First-principles data

| Compound | Space group | System | Functional | Remark | Net spin moment of the cell [μB] | Largest spin moment on one atom [μB] |
|---|---|---|---|---|---|---|
| MoS2 | - | antimony replacing sulfur in a sheet, doped with 7.14% antimony | PBEsol | - | 1 | 0.116 |
| Mn3O4 | I41/amd | S substituting for O, 1 in 16 | PBE | not the ground state | 51.92 | 3.929 |
| ScAl5N6 | Cm | Si substituting for N (site 5 of 6), 1 in 18 | PBEsol | - | 0.999 | 0.197 |
| ordered Hf0.5Ti0.5S2 | P3m1 | indium replacing titanium, 1/4 substitution | rev-vdW-DF2 | doubtful | 0.397 | 0.030 |